DFT results

* NiSn in Pm-3m: DFT-PBEsol (remark: without LO-TO splitting) highest phonon wavenumber at q = 0 (without LO–TO splitting) 130 cm^-1
* ordered Mg$_{0.125}$Zn$_{0.875}$S$_{0.625}$Se$_{0.375}$ in P3m1: PET-OMat-S+D3(BJ) (machine-learned potential) (remark: without LO-TO splitting) highest phonon wavenumber at q = 0 (without LO–TO splitting) 395 cm^-1
* InPt$_7$ in Fm-3m: DFT-PBEsol electron-phonon resistivity at 300 K 13.6 μΩ cm
* Ag$_2$Li$_2$P$_2$Sr in R-3m: DFT-r2SCAN enthalpy of formation -0.65 eV/atom
* CrFeMn$_2$Zr$_2$ in C2/m: SevenNet-0 (machine-learned potential) enthalpy of formation -0.20 eV/atom
* ordered Ge$_{0.25}$Si$_{0.75}$ in P-6m2: r2SCAN+SOC V/N 20.7 Å³/atom
* Ag$_3$AlAu$_3$Ga$_2$Y$_3$ in Imm2: PET-OMat-S (machine-learned potential) enthalpy of formation -0.53 eV/atom
* ordered Cd$_{0.5}$Mg$_{0.5}$S$_{0.25}$Se$_{0.75}$ in P3m1: DFT-PBEsol enthalpy of formation -0.92 eV/atom
* chalcopyrite GeSb$_2$Zn in I-42d, +1.5% biaxial strain in the (001) plane: PET-OMAD-S (machine-learned potential) total energy per atom referenced to zero strain 2.782 meV atom⁻¹, mean biaxial stress (tension positive) 1.056 GPa
* Nb$_2$Pt in I4/mcm: DFT (LDA) (remark: doubtful: it includes the strain energy of another functional's geometry) enthalpy of formation -0.38 eV/atom
* CSn$_3$ in R-3m: DFT-HSE06 (remark: doubtful) mean carrier speed at the Fermi energy 10.82 10⁵ m/s
* Ag$_3$C$_6$LiNa$_2$ in R32: MGGAC CBM effective mass 0.43 m0
* BiOI in C2/m: r2SCAN+D3(BJ) wavenumber of the lowest-lying optical phonon at the Brillouin zone centre (negative if imaginary) 43.43 cm^-1
* RuCoAl in Cmcm: DFT-HSE06 V/N 13.2 Å³/atom
* BaC$_3$Ca$_2$N$_6$ in C2/m: HSE06+BSE electron–hole binding energy of the lowest direct excitonic state 0.903 eV, lowest bright exciton energy 4.328 eV, real part of the complex refractive index at 589 nm with excitonic effects 1.953
* NiAs-type titanium(II) sulfide, -3.6% uniaxial strain along [1-100]: DFT-PBEsol wavenumber of the lowest-lying optical phonon at the Brillouin zone centre (negative if imaginary) 252.6 cm^-1
* BeCu$_2$GeSe$_4$ in I-42m: MS-PBEl DOS near E$_F$ (about ±0.2 eV) 0.048 states/eV per atom
* YNbN2 in P63/mmc: DFT-HSE06 enthalpy of formation -1.57 eV/atom
* AlPt$_3$ in Pm-3m: WC wavenumber of the lowest-lying optical phonon at the Brillouin zone centre (negative if imaginary) 99.99 cm^-1
* O$_2$SeSnV$_4$ in P-6m2: DFT-PBEsol (remark: without LO-TO splitting) highest phonon wavenumber at q = 0 (without LO–TO splitting) 465 cm^-1
* BaLa$_3$Pd in I4mm: DFT-PBEsol DOS near E$_F$ (about ±0.2 eV) 1.983 states/eV per atom, directionally averaged bare plasma frequency 2.368 eV, intraband plasma frequency ω$_p$ (E ∥ ab) 2.436 eV, Drude ħω_p (c-axis component) 2.227 eV, product of resistivity and electron mean free path, averaged over directions 19.25 10⁻¹⁶ Ω m², ρλ figure of merit for basal-plane transport 18.08 10⁻¹⁶ Ω m²
* Ga$_4$O$_8$Si in C2/m, +4.5% biaxial strain in the (001) plane, other dimensions held: DFT-PBEsol calculated smallest valence-to-conduction band gap at the same k-point 1.826 eV
* chalcopyrite cadmium tin arsenide in I-42d: PET-OMAD-S (machine-learned potential) enthalpy of formation -0.09 eV/atom; vs measured: formation enthalpy -60.7 kJ/mol, or -0.157 eV/atom
* wurtzite aluminum arsenide, -2.4% uniaxial strain along [0001]: DFT-r2SCAN mean transverse strain ε$_{trans}$ 0.464 %